Simulation summary

Within PBEsol, hcp Li (P6<sub>3</sub>/mmc) (remark: doubtful) is found to have a Poisson's ratio (Voigt–Reuss–Hill average) of 0.353, a polycrystalline transverse sound velocity of 2.794 km s⁻¹ and an elastic Debye temperature θ<sub>D</sub> of 344.4 K. Experiment gives Li (P63/mmc) a Debye temperature of 355 K (hcp, calorimetric). Experiment gives Li (Im-3m) a transverse speed of sound of 2820 m/s (at 12 MHz). Experiment gives Li (bcc, Im-3m) a Poisson's ratio of 0.362 (298 K, annealed).
niggliite (PtSn) (at 4 GPa) was studied in PET-OMAD-S (machine-learned potential), where its bulk modulus B<sub>0</sub> equals 157 GPa.
Within r²SCAN, ScRu (Pm-3m) (lattice parameters set to ScAg values) is found to have a N(E) within ~0.2 eV of E<sub>F</sub> of 1.087 states/eV per atom and an average v<sub>F</sub> of 4.649 10⁵ m/s.
Within PBEsol, O3-lithium cobaltate (+0.75% biaxial strain parallel to (0001)) is found to have an E<sub>strain</sub> of 1.025 meV/atom and an average in-plane stress (σ<sub>xx</sub> + σ<sub>yy</sub>)/2 (tensile > 0) of 3.173 GPa.
Within HSE06, ordered Mg<sub>0.75</sub>Zn<sub>0.25</sub>O (P4/mmm) (-1.6% (001) biaxial strain) is found to have a calculated lowest direct bandgap of 5.426 eV.
ordered SrSe<sub>0.75</sub>S<sub>0.25</sub> (Pm-3m) was studied in PBEsol, where its birefringence n<sub>∥</sub> − n<sub>⊥</sub> relative to the optic axis equals 0.000.
zinc-blende BeTe (under uniaxial strain of -1% in the [111] direction) was studied in TASK, where its calculated lowest direct bandgap equals 4.581 eV. Experimentally, unstrained BeTe (zinc blende, F-43m) has a smallest direct gap of 4.1 eV (300 K, optical reflection).
Within LDA, TaRu<sub>2</sub>Al (P4/mmm) is found to have a formation energy of -0.68 eV atom⁻¹.
Within LDA, ZrCu (P4/nmm) is found to have a N(E) within ~0.2 eV of E<sub>F</sub> of 0.576 states/eV per atom and an average v<sub>F</sub> of 5.063 10⁵ m/s.
Within PBEsol, beta-Sn (+0.8% (001) biaxial strain) is found to have a lattice constant a of 5.864 Å, a unit-cell edge length c of 3.148 Å, a ρ of 7.283 g/cm3, a ⟨d<sub>NN</sub>⟩ of 3.036 Å, a shortest Sn nearest-neighbour distance of 3.036 Å and a distance from Sn to its farthest first-shell neighbor of 3.148 Å. As measured, unstrained Sn (A5, I41/amd) has a density of 7.3 g/cm³ (298 K). As measured, unstrained Sn (β, white, tetragonal, I41/amd) has a = 5.831, c = 3.182 Å (293 K).
Ta<sub>2</sub>B (P-3m1) was studied in PET-OMat-S (machine-learned potential) (remark: without LO-TO splitting), where its highest Γ-point phonon frequency equals 635 1/cm.
Within PBEsol, Ga<sub>2</sub>AlP<sub>2</sub>As (I-4m2) is found to have a calculated band-gap energy of 1.34 eV.